Q: What does RPBE on r2SCAN geometries give for Be_Ta in a-Ta₄N (sample mean, one value per site) (remark: not checked against measurements; a learned potential made the glass; sites were chosen for an easy hop of the host's atom)?
A: The vacancy exchange barrier with a neighboring Ta vacancy is 0.68 eV.